Calculations on trigonal Co<sub>10</sub>NiPd in P3m1 with PET-OMat-S (machine-learned potential) yield a minimum optical phonon frequency ω<sub>min</sub> at the Γ point (imaginary modes negative) of 38.10 cm-1. With PBEsol, we obtain for L12 FeNi<sub>3</sub> a minimum optical phonon frequency ω<sub>min</sub> at the Γ point (imaginary modes negative) of 208.9 cm-1. With PBEsol, we obtain for delafossite ScCuO2 in R-3m (+2.4% uniaxial strain along [0001], other dimensions held) a minimum optical phonon frequency ω<sub>min</sub> at the Γ point (imaginary modes negative) of 137.9 cm-1, a direction-averaged optical dielectric constant of 6.038, a directionally averaged long-wavelength refractive index of 2.457 and a birefringence (n<sub>e</sub> − n<sub>o</sub>) of -0.145. With PET-MAD-S 1.6 (machine-learned potential), we obtain for orthorhombic V<sub>2</sub>W<sub>5</sub>N<sub>7</sub> in Amm2 a minimum optical phonon frequency ω<sub>min</sub> at the Γ point (imaginary modes negative) of 44.64 cm-1. Calculations on orthorhombic WMo in Cmmm (+1.5% biaxial strain in the (010) plane) with PET-OMAD-S (machine-learned potential) yield a minimum optical phonon frequency ω<sub>min</sub> at the Γ point (imaginary modes negative) of 139.2 cm-1. With GFN1-xTB (tight binding), we obtain for hexagonal Nb<sub>2</sub>S<sub>3</sub>Se in P-6m2 a minimum optical phonon frequency ω<sub>min</sub> at the Γ point (imaginary modes negative) of -43.58 cm-1. With SevenNet-0+D3(BJ) (machine-learned potential), we obtain for tetragonal LiInO<sub>2</sub> in P4<sub>1</sub>2<sub>1</sub>2 a minimum optical phonon frequency ω<sub>min</sub> at the Γ point (imaginary modes negative) of 41.75 cm-1. Calculations on In5P4As in I-4 with PBE+D3 yield a minimum optical phonon frequency ω<sub>min</sub> at the Γ point (imaginary modes negative) of 65.94 cm-1. With PET-OMat-S (machine-learned potential), we obtain for orthorhombic Ga<sub>2</sub>InP<sub>2</sub>As in Imm2 a minimum optical phonon frequency ω<sub>min</sub> at the Γ point (imaginary modes negative) of 64.07 cm-1. With PBEsol, we obtain for triclinic ScTaO<sub>4</sub> in P-1 a minimum optical phonon frequency ω<sub>min</sub> at the Γ point (imaginary modes negative) of 126.7 cm-1, a direction-averaged optical dielectric constant of 5.473 and a directionally averaged long-wavelength refractive index of 2.339. With CHGNet 0.3.0+D3(BJ) (machine-learned potential), we obtain for rutile SnO<sub>2</sub> (-1.5% uniaxial strain along [001]) a minimum optical phonon frequency ω<sub>min</sub> at the Γ point (imaginary modes negative) of 77.90 cm-1. Calculations on tetragonal YIn<sub>2</sub>BN<sub>4</sub> in I4/mmm with PBE yield a minimum optical phonon frequency ω<sub>min</sub> at the Γ point (imaginary modes negative) of -473.4 cm-1.